Calculated properties

## triclinic CoNi7Si8(-111) surface [P-1]
the study of adsorption in HSE06 (starting from r²SCAN's structures) results
E_ads(Cl) from HSE06: -1.38 eV

## orthorhombic ScTi2Si6(110) surface [Cmcm]
the study of adsorption in HSE06 (starting from r²SCAN's structures) results
E_ads(Cl) from HSE06: -2.33 eV
ΔE_ads(OH) at the HSE06 level: -1.82 eV
HSE06-calculated ΔE_Cl* − ΔE_OH*: -0.51 eV

## cubic MgTaZn6(111) surface [Fm-3m]
the study of adsorption in HSE06 (starting from r²SCAN's structures) results
E_ads(Cl) from HSE06: -2.05 eV
ΔE_ads(OH) at the HSE06 level: -1.62 eV
HSE06-calculated ΔE_Cl* − ΔE_OH*: -0.43 eV

## trigonal Ti5Ag4(0001) surface [P3m1]
the study of adsorption in HSE06 (starting from r²SCAN's structures) results
remark: on one of two sides that nearly tie
E_ads(Cl) from HSE06: -0.52 eV